Computed values

1. Ag2MgGeS4 (space group I-42m): HSE06 energy of formation -0.5 eV per atom
2. In3Al4P4As3 (space group R3m), pressure: 6 GPa: PBEsol computed band gap 0.3 eV
3. Ba3GeO4 (space group P4/mmm): HSE06 computed band gap 1.7 eV
4. Ti2ScN (space group R-3m): HSE06 lowest optical phonon at the zone centre (negative if imaginary) 121.0 cm⁻¹
5. Mn4SnC2As (space group P-6m2): LDA (remark: not the ground state) density of states within about 0.2 eV of the Fermi level 0.778 states/eV per atom, spin polarisation near the Fermi level -11.73 %, shear modulus (Hill average) 78.60 GPa, Young's modulus (Hill average) 205.1 GPa, elastic constant C11 279.1 GPa, elastic constant C12 119.2 GPa
6. Pd2CuGe (space group Fm-3m): PBEsol volume 14 Å³ per atom
7. Pb2AgCuS2F2 (space group P-4m2): r2SCAN computed smallest direct gap 1.845 eV
8. PbGeSi3 (space group C2/m), constrained to the SnGeSi3 lattice: r2SCAN mean distance to the nearest neighbour 2.394 Å, mean distance from the Pb site to its 4 nearest neighbours 2.678 Å
9. LiCd2InSe4 (space group I-42m), +3% biaxial strain in the (001) plane: PET-OMat-S (machine-learned potential) volume 29 Å³ per atom
10. LiCoC2O6 (space group R-3): rMS-RPBEl hole mass (harmonic mean over directions) 3.260 m_e
11. ordered Mg0.5Zn0.5S0.25Te0.75 (space group R3m): HSE06 computed smallest direct gap 1.399 eV, shear modulus (Hill average) 17.26 GPa, Young's modulus (Hill average) 45.83 GPa, elastic constant C11 67.14 GPa, elastic constant C12 32.15 GPa, elastic constant C13 28.76 GPa
12. C4H12I2CuN20 (space group P4nc): SevenNet-l3i5+D3(BJ) (machine-learned potential) (remark: doubtful: it relaxed to a cell whose proportions differ from the given one's by over 8%) energy of formation 0.0 eV per atom